- ordered TiGe0.0625Si1.9375 (C2, no. 5): r2SCAN meta-GGA density 4.22 g/cm³, energy above competing phases 29 meV/atom, cohesive energy 5.17 eV/atom, states at Fermi level 0.35 per eV per atom